Computed values

| Formula | Space group | Case | Functional | Mean distance to the nearest neighbour [Å] | Distance between the film's outermost nuclei [Å] | Shortest distance between two atoms [Å] |
|---|---|---|---|---|---|---|
| (100)-oriented gadolinium aluminate perovskite surface | Pnma | 8.0 Å thick film | DFT-PBEsol | 1.942 | 7.162 | 1.819 |
| LaSnSe | P4/nmm | (100) surface, 16.7 Å film | DFT-r2SCAN | 2.948 | 15.04 | 2.807 |